According to PBEsol, the (010) surface plane of orthorhombic Ta₂O₅ (space group Pmmn) (13.0 Å thick film) has a mean nearest-neighbor separation of 1.929 Å, a film thickness t from the outermost nuclear positions of 11.01 Å and a separation of the closest pair of atoms of 1.881 Å.
At the PBE level, the (001) surface of fcc Ir (space group Fm-3m) (9.7 Å film) shows a mean nearest-neighbor separation of 2.677 Å, a film thickness t from the outermost nuclear positions of 7.573 Å and a separation of the closest pair of atoms of 2.662 Å.
According to PBEsol, the (11-20) surface plane of rhombohedral RuPdSi₄ (space group R-3m) (6.0 Å thick film) has a mean nearest-neighbor separation of 2.400 Å, a film thickness t from the outermost nuclear positions of 4.075 Å and a separation of the closest pair of atoms of 2.360 Å.
According to PBEsol, the (010) surface plane of orthorhombic Ti₂CrN₃ (space group Immm) (8.3 Å thick film) has a mean nearest-neighbor separation of 2.022 Å, a film thickness t from the outermost nuclear positions of 6.471 Å and a separation of the closest pair of atoms of 1.957 Å.
According to r2SCAN, the (11-20) surface plane of trigonal GeSi₂C₂Sn (space group P3m1) (3.5 Å thick film) has a mean nearest-neighbor separation of 1.926 Å, a film thickness t from the outermost nuclear positions of 2.856 Å and a separation of the closest pair of atoms of 1.762 Å.
At the PBE level, the (010) surface plane of orthorhombic Rb₂NiTe₂ (space group Immm) (12.3 Å thick film) shows a mean nearest-neighbor separation of 2.970 Å, a film thickness t from the outermost nuclear positions of 11.24 Å and a separation of the closest pair of atoms of 2.566 Å.
According to PBEsol, the (001) surface of IrO2 (space group P42/mnm) (4.7 Å film) has a mean nearest-neighbor separation of 1.906 Å, a film thickness t from the outermost nuclear positions of 3.093 Å and a separation of the closest pair of atoms of 1.880 Å.
At the PBEsol level, the (010) surface plane of rhombohedral AgAl₃ (space group R-3m) (8.7 Å thick film) shows a mean nearest-neighbor separation of 2.734 Å, a film thickness t from the outermost nuclear positions of 7.122 Å and a separation of the closest pair of atoms of 2.709 Å.
According to PBEsol, the (11-20) surface plane of trigonal LiCrPBr (space group P3m1) (3.5 Å thick film) has a mean nearest-neighbor separation of 2.387 Å, a film thickness t from the outermost nuclear positions of 2.366 Å and a separation of the closest pair of atoms of 2.233 Å.
At the PBEsol level, the (11-20) surface plane of rhombohedral AgInSSe (space group R3m) (5.8 Å thick film) shows a mean nearest-neighbor separation of 2.607 Å, a film thickness t from the outermost nuclear positions of 3.719 Å and a separation of the closest pair of atoms of 2.558 Å.
At the PBE level, the (100) surface plane of rutile WO₂ (5.0 Å thick film) shows a mean nearest-neighbor separation of 1.955 Å, a film thickness t from the outermost nuclear positions of 5.160 Å and a separation of the closest pair of atoms of 1.954 Å.
At the PBE level, the (001) surface of monoclinic HfO2 (space group P21/c) (10.5 Å film) shows a mean nearest-neighbor separation of 1.999 Å, a film thickness t from the outermost nuclear positions of 9.994 Å and a separation of the closest pair of atoms of 1.971 Å.